Crystal; Space group; System; Functional; Calculated band gap [eV]
C6H8N3O5Re; P-1; at 2 GPa; DD-r2SCANH; 5.58